Simulation summary

crystal	system	theory	remark	energy of the final state relative to the neutral passivated site alone and an electron at the conduction edge of Si0.5Ge0.5 [eV]
Si₂Ge-back-bonded Ge dangling bond near the interface of SiO2 with strain-free Si0.5Ge0.5(001)	0.5 Å into the Si0.5Ge0.5 from interface 2, total charge -1, reaction: Ge-H → H in one of that atom's back bonds	HSE06	one path at one site in one model; the products have a lower arrangement; this method missed its lab check	1.60